Simulation summary

1. bare monoclinic ZrO2(001), etch step *OH + *OH → *O + H2O(g) (H2O forming from OH and a neighbouring OH; once the site has reacted with 2 HF), 1.07 nm² cell: r2SCAN+rVV10 (remark: the surface is metastable, as it has a lower form) theoretical gap of the thin slab with its surface states (at the transition state) 3.99 eV, theoretical gap of the thin slab with its surface states (after the step, with any gaseous product gone) 3.98 eV
2. interstitial hydrogen in amorphous indium germanium oxide (In:Ge = 5:1), charge -1, as a hydroxyl whose O is bonded to In at 2.22 Å, In at 2.31 Å, In at 2.41 Å, with the next O 2.11 Å from H: r²SCAN (remark: a learned potential made the glass; this method's wavenumbers just missed their lab check) harmonic O-H stretch wavenumber 3665 cm-1, O-H bond length 0.970 Å, Bader charge of H 0.58 e
3. normal As–As bond plus 2 extra F atoms near the interface of Al$_2$O$_3$ with As-terminated In$_{0.5}$Ga$_{0.5}$As(001), 1.2 Å into the In0.5Ga0.5As from interface 1, the upper As-terminated (001) face of In0.5Ga0.5As against Al2O3: HSE06 (remark: one site in one model; the passivant doesn't stay bonded at the defect) net spin moment (charge state +2) 0.00 μB
4. 3C-SiC (F-43m), C on Si's site next to interstitial H, 3C polytype, charge +1, C3v symmetry: PBEsol at r2SCAN's lattice bond length H-C (the shortest at the defect, 90-site cell, one k-point) 1.102 Å, mean distance from C to 3 C neighbours (for the defect's C, 90-site cell, one k-point) 1.531 Å
5. a single Ag adatom at a B step (with a triangular microfacet) of Rh(111): transition-state theory on r2SCAN+rVV10 with PBEsol's prefactor (remark: this method missed its lab check on barriers; the slab's magnetism may be an artefact; the prefactor is assumed, and may be tenfold off) rate per path of descending the step by exchange (25 °C) 0.037 s⁻¹, rate per path of descending the step by exchange (100 °C) 19 s⁻¹, rate per path of descending the step by exchange (250 °C) 25000 s⁻¹, rate per path of descending the step by exchange (400 °C) 1.3e+06 s⁻¹
6. one Si atom on free-standing pristine monolayer 1H-WS2: rev-vdW-DF2 on r2SCAN+rVV10 geometries (remark: barely checked against measurements; a lower state that displaces an atom of the sheet isn't counted) binding energy (at its deepest site, against the free atom, positive if bound) 1.36 eV
7. ZnInGaO$_4$ (R3m), vanadium atom occupying a zinc lattice site, ordered model, charge +1, 2 unpaired electrons, no free-carrier scattering, 1e20 defects/cm³, 300 K, relaxation-time approximation: r2SCAN + T-matrix and Boltzmann transport (remark: this method missed its lab check on dopants that give free carriers; the defect's scattering is probably a little low; leaves out scattering by the defect's spin or reorientation; the real, disordered material conducts heat much less well) phonon frequency (below which 50% of the heat is carried) 1.7 THz, phonon mean free path (below which 50% of the heat is carried) 180 nm
8. the (101)[010] symmetric tilt grain boundary in C11b MoSi2, pulled along its normal at 0 K with the lateral lattice held, 30-site bicrystal 3.2 Å across at its narrowest with boundaries 15 Å apart: PBEsol (remark: not checked against measurements; too small to tell from the scatter between runs) change in the ideal tensile strength from the perfect crystal's (that being pulled the same way in its smallest cell) -8.7 %
9. amorphous SiO$_2$ surface with 4.1 OH groups per nm², band of the O-H stretch of hydrogen-bonded OH bonded to Si (the higher in wavenumber of 2 such; one mode per cell) at the reacting site after the step O-H* + O-Hf(OH)3* → (O)2Hf(OH)2* + H2O (earlier: HfCl4 binds at O-H and loses Cl as HCl, then H2O replaces the grafted group's Cl with OH, releasing HCl (three times)), 1.5 nm² cell: rev-vdW-DF2 (remark: one small patch, and a learned potential made the glass; the product may have lower forms) mean length of the stretching bonds 0.992 Å
10. ordered Hf$_{0.5}$Zr$_{0.5}$O$_2$ (Pc), F$_{\mathrm{O}}$-Y$_{\mathrm{Hf}}$ associate, an ordered alloy, in its lowest form at each charge: HSE06 (remark: its two charges lie on unlike sites or axes; not checked against measurements) transition level above valence band (0/-2) 5.38 eV, pressure coefficient of the transition level's height above the valence band (0/-2) 15 meV/GPa, pressure coefficient of the transition level's depth below the conduction band (0/-2) -4 meV/GPa
11. vacancy-compensated Sr-doped Pca2₁ HfO$_2$, Sr on 3.12% of cation sites and vacancies on 1.56% of O sites, clamped to the polar phase's (001) plane at +2% biaxial strain, in its own lowest orientation, one quasi-random Hf31SrO63 cell: HSE06 on r2SCAN+rVV10 geometries (remark: not checked against measurements) theoretical band gap (counting any defect levels) 5.31 eV
12. gas-phase MoOCl$_3$ + (CH$_3$)$_3$CNH$_2$ ⟶ MoO((CH$_3$)$_3$CNH)Cl$_2$ + HCl: PW6B95-D3(BJ)//ωB97X-D3(BJ) (remark: the same calculation in ωB97M-V missed its lab check on activation energies) activation enthalpy at 298 K (from separated reactants, doublet path) 18.9 kJ/mol